Ga(H2PO4)2(H2O)4⁺ (aq), octahedral, singlet, ligand bound by 2 phosphoryl O, protonated at phosphoryl O ×4; ligand, in any protonation state: phosphate
functional: B3LYP-D4/C-PCM with no outer waters
bond length from Ga to the ligand's phosphoryl O: 1.941 Å
shortest Ga–O_w bond distance: 2.016 Å
max. gallium–water bond length r(Ga–O_w): 2.044 Å